We ran r2SCAN meta-GGA on a hafnium vacancy (VHf) in HZO in Pc (N↑ − N↓ equivalent to 0 μB at q = -2 and 1 μB at q = -3, higher-lying local minimum at q = -3) (remark: one charge is never the lowest (negative U); one vibration describes it poorly; from an extrapolated curve; such barriers missed their lab check, and real ones can be far lower) and found that its classical electron capture barrier at charge -2 from the configuration coordinate diagram is 0.08 eV.
We ran HSE06 hybrid DFT on Ca on Hf's site next to a vacancy of O in monoclinic HfO2 in P21/c (on the O site with 3 Hf neighbours at a mean 2.08 Å, net spin 1 μB at charge +1 and 0 μB at charge 0) (remark: one charge is never the lowest (negative U); the host also self-traps holes; from an extrapolated curve; such barriers missed their lab check, and real ones can be far lower) and found that its height of the crossing point above the initial-state minimum in the configuration coordinate diagram, hole capture at q = 0 is 0.07 eV and its Marcus barrier height for hole trapping at the defect with charge 0 is 0.08 eV.
When a phosphorus dopant on an oxygen site (PO) in beta-gallium oxide in C2/m (O site surrounded by 4 Ga atoms averaging 2.01 Å away, m_tot(q = +5) = 0 μB, m_tot(q = +4) = 1 μB) is calculated with HISS (remark: it has rearranged away from the named sites; the same atoms are lower as another defect; one charge is never the lowest (negative U); an unsure charge correction; the host also self-traps holes; such barriers missed their lab check, and real ones can be far lower), the height of the crossing point above the initial-state minimum in the configuration coordinate diagram, hole capture at q = +4 is 0.24 eV.
We ran HISS on boron on the nitrogen site (BN) in boron nitride in F-43m (total spin moment of 1 μB in the -1 charge state and 0 μB in the -2 charge state) (remark: such barriers missed their lab check, and real ones can be far lower) and found that its classical electron capture barrier at charge -1 from the configuration coordinate diagram is 0.64 eV and its Marcus barrier for electron capture in charge state -1 is 0.65 eV.
When a tungsten dopant on an aluminum site (WAl) in corundum (alumina) (total spin moment of 1 μB in the +2 charge state and 2 μB in the +1 charge state) is calculated with HSE06 hybrid DFT (remark: a lower state was found; from an extrapolated curve; such barriers missed their lab check, and real ones can be far lower), the height of the crossing point above the initial-state minimum in the configuration coordinate diagram, hole capture at q = +1 is 0.95 eV.
We ran r2SCAN meta-GGA on a germanium dopant on a lanthanum site (GeLa) in A-type lanthanum oxide (total spin moment of 1 μB in the -2 charge state and 0 μB in the -3 charge state) (remark: one charge is never the lowest (negative U); it has rearranged away from the named sites; such barriers missed their lab check, and real ones can be far lower) and found that its classical electron capture barrier at charge -2 from the configuration coordinate diagram is 0.00 eV and its Marcus barrier for electron capture in charge state -2 is 0.00 eV.
When a carbon interstitial defect (Cᵢ) in baddeleyite (zirconia) (N↑ − N↓ equivalent to 0 μB at q = +4 and 1 μB at q = +3, higher-lying local minimum at q = +3) is calculated with HSE06 hybrid DFT (remark: one charge is never the lowest (negative U); the host also self-traps holes; such barriers missed their lab check, and real ones can be far lower), the height of the crossing point above the initial-state minimum in the configuration coordinate diagram, hole capture at q = +3 is 0.17 eV and the Marcus barrier height for hole trapping at the defect with charge +3 is 0.28 eV.
We ran DD-r²SCAN on an osmium dopant on a titanium site (OsTi) in rutile (titanium dioxide) (total spin moment of 1 μB in the +3 charge state and 2 μB in the +2 charge state) (remark: depends on the cell's size; from an extrapolated curve; such barriers missed their lab check, and real ones can be far lower) and found that its classical electron capture barrier at charge +3 from the configuration coordinate diagram is 1.08 eV.
When a carbon–fluorine defect pair (C_Si–Fᵢ) in alpha-quartz silica (total spin moment of 0 μB in the +1 charge state and 1 μB in the 0 charge state) is calculated with r2SCAN meta-GGA (remark: the same atoms are lower as another defect; it has rearranged away from the named sites; the carrier changes its orbital on the way; one vibration describes it poorly; such barriers missed their lab check, and real ones can be far lower), the height of the crossing point above the initial-state minimum in the configuration coordinate diagram, hole capture at q = 0 is 0.64 eV.
We ran DD-r²SCAN on a magnesium–vacancy defect pair (MgSi–VSi) in 4H-silicon carbide (both on k sites of Si, spin moment 1 μB in charge state -1 and 2 μB in charge state -2, metastable in charge state -2) (remark: the same atoms are lower as another defect; may be a broken-symmetry spin state; the spin is unsure; the pair isn't bound at some charges; one vibration describes it poorly; from an extrapolated curve; such barriers missed their lab check, and real ones can be far lower) and found that its height of the crossing point above the initial-state minimum in the configuration coordinate diagram, hole capture at q = -2 is 2.45 eV.
When a hafnium–tungsten defect pair (HfIn–WIn) in IGZO in P2/m (cation-ordered, two In sites, one 6-fold O-coordinated at a mean 2.19 Å, the other 6-fold O-coordinated at a mean 2.19 Å, total moment 1 μB (charge +3) and 2 μB (charge +2), metastable at charge +2) is calculated with r2SCAN meta-GGA (remark: the pair isn't bound at some charges; from an extrapolated curve; such barriers missed their lab check, and real ones can be far lower), the classical electron capture barrier at charge +3 from the configuration coordinate diagram is 0.16 eV, the Marcus barrier for electron capture in charge state +3 is 0.14 eV and the Marcus barrier height for hole trapping at the defect with charge +2 is 0.21 eV.
When Ge on Hf's site in HfSiO4 in I41/amd (net spin 0 μB at charge 0 and 1 μB at charge -1) is calculated with HSE06 hybrid DFT (remark: one charge is never the lowest (negative U); from an extrapolated curve; such barriers missed their lab check, and real ones can be far lower), the classical electron capture barrier at charge 0 from the configuration coordinate diagram is 0.28 eV.
We ran DD-r²SCAN on Pd on Ga's site in zinc-blende GaP in F-43m (net spin 3 μB at charge 0 and 2 μB at charge -1) (remark: the spin is unsure; from an extrapolated curve; such barriers missed their lab check, and real ones can be far lower) and found that its height of the crossing point above the initial-state minimum in the configuration coordinate diagram, hole capture at q = -1 is 0.61 eV.
When a fluorine interstitial defect (Fᵢ) in c-indium oxide (total spin moment of 2 μB in the +1 charge state and 1 μB in the 0 charge state) is calculated with HSE06 hybrid DFT (remark: the same atoms are lower as another defect; the host also self-traps holes; from an extrapolated curve; such barriers missed their lab check, and real ones can be far lower), the height of the crossing point above the initial-state minimum in the configuration coordinate diagram, hole capture at q = 0 is 0.08 eV and the Marcus barrier height for hole trapping at the defect with charge 0 is 0.10 eV.
We ran DD-r²SCAN on N on O's site in rhombohedral LaAlO3 in R-3c (net spin 2 μB at charge +1 and 1 μB at charge 0) (remark: one charge is never the lowest (negative U); the spin is unsure; the carrier changes its orbital on the way; such barriers missed their lab check, and real ones can be far lower) and found that its height of the crossing point above the initial-state minimum in the configuration coordinate diagram, hole capture at q = 0 is 0.14 eV and its Marcus barrier height for hole trapping at the defect with charge 0 is 0.10 eV.
When Rh on Ti's site in tetragonal SrTiO3 in I4/mcm (net spin 2 μB at charge +1 and 1 μB at charge 0) is calculated with r2SCAN meta-GGA (remark: the carrier changes its orbital on the way; depends on the cell's size; may include a distortion of the host itself; from an extrapolated curve; such barriers missed their lab check, and real ones can be far lower), the classical electron capture barrier at charge +1 from the configuration coordinate diagram is 0.32 eV and the height of the crossing point above the initial-state minimum in the configuration coordinate diagram, hole capture at q = 0 is 0.00 eV.
When a magnesium–hydrogen defect pair (Mg_Al–Hᵢ) in wurtzite aluminum nitride (total spin moment of 1 μB in the -1 charge state and 0 μB in the -2 charge state) is calculated with DD-r²SCAN (remark: one charge is never the lowest (negative U); the pair isn't bound at some charges; such barriers missed their lab check, and real ones can be far lower), the classical electron capture barrier at charge -1 from the configuration coordinate diagram is 0.38 eV, the Marcus barrier for electron capture in charge state -1 is 0.54 eV and the Marcus barrier height for hole trapping at the defect with charge -2 is 0.61 eV.
We ran HSE06 hybrid DFT on a carbon–antimony defect pair (CSi–SbSi) in silicon-I (total spin moment of 1 μB in the 0 charge state and 0 μB in the -1 charge state) (remark: such barriers missed their lab check, and real ones can be far lower) and found that its classical electron capture barrier at charge 0 from the configuration coordinate diagram is 0.04 eV, its Marcus barrier for electron capture in charge state 0 is 0.04 eV and its Marcus barrier height for hole trapping at the defect with charge -1 is 1.12 eV.
We ran HISS on a vacancy of O in MgO in Fm-3m (net spin 0 μB at charge +2 and 1 μB at charge +1) (remark: such barriers missed their lab check, and real ones can be far lower) and found that its classical electron capture barrier at charge +2 from the configuration coordinate diagram is 2.09 eV, its Marcus barrier for electron capture in charge state +2 is 2.00 eV, its height of the crossing point above the initial-state minimum in the configuration coordinate diagram, hole capture at q = +1 is 0.72 eV and its Marcus barrier height for hole trapping at the defect with charge +1 is 0.66 eV.
When a vanadium dopant on a zinc site in zincite (zinc oxide) (total spin moment of 0 μB in the +3 charge state and 1 μB in the +2 charge state) is calculated with r2SCAN meta-GGA (remark: from an extrapolated curve; such barriers missed their lab check, and real ones can be far lower), the classical electron capture barrier at charge +3 from the configuration coordinate diagram is 0.00 eV, the Marcus barrier for electron capture in charge state +3 is 0.01 eV and the Marcus barrier height for hole trapping at the defect with charge +2 is 0.13 eV.
We ran HSE06 hybrid DFT on an arsenic–vacancy defect pair (AsN–VN) in wurtzite gallium nitride (total spin moment of 1 μB in the +2 charge state and 0 μB in the +1 charge state) (remark: one charge is never the lowest (negative U); such barriers missed their lab check, and real ones can be far lower) and found that its classical electron capture barrier at charge +2 from the configuration coordinate diagram is 1.15 eV, its Marcus barrier for electron capture in charge state +2 is 1.54 eV, its height of the crossing point above the initial-state minimum in the configuration coordinate diagram, hole capture at q = +1 is 0.01 eV and its Marcus barrier height for hole trapping at the defect with charge +1 is 0.02 eV.
We ran HISS on a copper dopant on a tin site (CuSn) in rutile tin dioxide in P4₂/mnm (total spin moment of 3 μB in the 0 charge state and 2 μB in the -1 charge state) (remark: the spin is unsure; from an extrapolated curve; such barriers missed their lab check, and real ones can be far lower) and found that its classical electron capture barrier at charge 0 from the configuration coordinate diagram is 0.43 eV and its height of the crossing point above the initial-state minimum in the configuration coordinate diagram, hole capture at q = -1 is 0.01 eV.
We ran r2SCAN meta-GGA on a titanium–vacancy defect pair (TiSi–VN) in β-silicon nitride (at the N site with 3 Si neighbors (average distance 1.74 Å), spin moment 0 μB in the -1 charge state and 1 μB in the -2 charge state, with the -1 charge state in a metastable structure) (remark: such barriers missed their lab check, and real ones can be far lower) and found that its classical electron capture barrier at charge -1 from the configuration coordinate diagram is 0.61 eV and its Marcus barrier for electron capture in charge state -1 is 0.55 eV.
When interstitial N in zinc-blende GaAs in F-43m (net spin 1 μB at charge 0 and 0 μB at charge -1) is calculated with HISS (remark: from an extrapolated curve; such barriers missed their lab check, and real ones can be far lower), the classical electron capture barrier at charge 0 from the configuration coordinate diagram is 0.07 eV.